Calculated properties

CoPtTe4 [No. 10] by r2SCAN+rVV10 -> ΔH_f -0.31 eV/atom
Sc3TeS [No. 11] by r²SCAN -> ΔH_f -1.31 eV/atom
Cu2NiF6 [C2/c] by r2SCAN+U -> ΔH_f -1.91 eV/atom
RhIn3 [No. 62] by r²SCAN -> ΔH_f -0.37 eV/atom
HfPtAu [No. 123] by r²SCAN -> ΔH_f -0.94 eV/atom
HfSeS [No. 11] by r2SCAN+rVV10 -> ΔH_f -1.67 eV/atom
Sr2Ag2Al3 [No. 12] by r²SCAN -> ΔH_f -0.26 eV/atom
Pa2Pu3ZrN6 [C2/m] by r²SCAN -> ΔH_f -1.77 eV/atom